Simulation summary

Calculations on an ordered monolayer of the phosphonic acid C11H25O3P (R-PO(OH)2 → RPO3H* + ½ H2, R = undecyl) on (110) face of bare tungsten (grafting density 4.72 molecules/nm², 1 per simulation cell) with rev-vdW-DF2 (remark: not checked against measurements) yield a reaction energy per molecule relative to the uncoated surface and gas-phase molecules (negative = favorable) of -3.69 eV, a grafting energy per unit area from the vapour onto the ungrafted surface (negative = favourable) of -17.4 eV/nm² and a work function Φ of the uncoated substrate of 5.07 eV.
With rev-vdW-DF2//r2SCAN+rVV10, we obtain for H2 adsorbed on a full inhibitor layer of butylphosphonic acid (bound by BuPO3H2 → PC4H10O3* + ½ H2; 5.7 per nm²) on bare ruthenium(0001) (cell footprint 1.57 nm²) (remark: r2SCAN+rVV10 missed its lab check on layers' densities and losses; includes a rearrangement of the surface) a molecular E_ads, negative for exothermic adsorption of -0.24 eV.
Calculations on a Ga atom (bonded to 4 O; 3.38 Å from the defect) at an O vacancy holding one H (charge +1; as H on metal; the missing O was bonded to 2 In and 1 Ga; nearest metals Ga at 1.9 Å, In at 2.3 Å, In at 2.6 Å, Zn at 2.8 Å and In at 3.1 Å) in amorphous InGaZnO4 generated with a cooling rate of 270 K/ps with r²SCAN (remark: such values missed their lab check; a learned potential made the glass) yield a gallium-71 quadrupolar coupling C_Q of 15.1 MHz and a η_Q of 0.77.
With RPBE//rev-vdW-DF2, we obtain for CH3CH2OH(ads) → CH3CH2O(ads) + H(ads) on Rh(111) at a Cl precoverage of 6.0 nm⁻² (1.01 nm² of surface per periodic cell) an activation energy (E_a) relative to the adsorbed reactant state of 1.20 eV, a reverse activation energy relative to the separately adsorbed products of 0.47 eV and a difference in gas-referenced transition-state energy between the covered and clean surfaces (covered − clean) of 0.20 eV.
With a collision-limit estimate on ωB97M-V//PBE0-D3(BJ), we obtain for the gas-phase reaction Sr(NEt2)2 → Sr(NEt2) + NEt2 (remark: not checked against measurements) a common logarithm of an upper bound on the high-pressure-limit rate constant in s⁻¹ at 200 °C of -11.0, a common logarithm of an upper bound on the high-pressure-limit rate constant in s⁻¹ at 300 °C of -5.8 and a common logarithm of an upper bound on the high-pressure-limit rate constant in s⁻¹ at 400 °C of -2.1.
With r²SCAN, we obtain for F on O's site next to interstitial H in monoclinic HfO2 (P21/c) (on the O site with 3 Hf neighbours at a mean 2.08 Å, net spin 0 μB at charge +2 and 1 μB at charge +1) (remark: one charge is never the lowest (negative U); the pair isn't bound at some charges; the host also self-traps holes; such energies were too low in their lab check) a vertical emission energy for radiative capture of a hole by the defect in charge state +1 of 3.71 eV.
Calculations on the gas-phase dissociative ionization e⁻ + B(allyl)Me2 → B(allyl)Me⁺ + CH3 + 2 e⁻ with B2GP-PLYP-D3(BJ)//ωB97X-D3(BJ) (remark: not checked against measurements) yield a thermodynamic energy threshold E_thr at 0 K of 10.32 eV.
With PBE0-D3(BJ)/SMD//B3LYP-D4, we obtain for the aqueous cleavage of the Zn-O bond of Zn(OH)(H2O)2-OZn(OH)(H2O)2 (a cluster model of an oxide of In, Ga, Zn or Sn, such as IGZO or ITO) by water (helped by NH3) (3 further explicit waters, etchant at 1 mol/L, hydrolysis) (remark: this method missed its lab check; the metal has fewer neighbors than in many solids, so may react far more easily than its film; the metal may hold too few waters; ωB97M-V's barriers on metals are below measured ones; forms with a further bridge, which can be much lower, were left out) a maximum Gibbs energy rise from the reactants or any on- or off-path minimum to a later transition state at 25 °C of 71.4 kJ mol⁻¹ and a log10 of the pseudo-first-order Eyring rate constant per bond in s⁻¹ at 25 °C and 1 mol/L etchant of 0.3.
With ωB97X-D3(BJ), we obtain for gaseous Co(SiH3)⁻ (quartet, anion of: (silyl)cobalt) (remark: a ground state's spin is unsure) a stockholder (Hirshfeld) charge on Co of -0.51 e, a Hirshfeld (stockholder) charge q on the silyl ligand of -0.49 e, a Hirshfeld atomic spin population of cobalt of 2.84 and a sum of Hirshfeld atomic spin populations over the silyl ligand of 0.16.
With detailed balance with unit sticking on rev-vdW-DF2, we obtain for SiClI3 adsorbed on Si-terminated t-MoSi2(112) (remark: this method missed its lab check on binding energies; an adsorbate has partly split) a desorption rate constant at 200 °C, log10(k/s⁻¹) of -4.0, a desorption rate constant at 300 °C, log10(k/s⁻¹) of -0.5 and a desorption rate constant at 400 °C, log10(k/s⁻¹) of 1.9.
With LDA, we obtain for wurtzite AlN alloyed with B at 8.33% of the cation sites ((0001) film, +3% biaxial strain, one Al44B4N48 SQS) (remark: not checked against measurements) an a of 3.137 Å and a cell parameter c of 4.777 Å.
Calculations on O vacancy in amorphous In–Zn–O with a cation ratio In:Zn of 5:1 (model 6 (174 atoms/cell)) with DD-PBE0 (remark: a learned potential made the glass; not checked against measurements) yield a minimax barrier for long-range diffusion starting at the lowest-energy site, charge state +2 of 1.28 eV.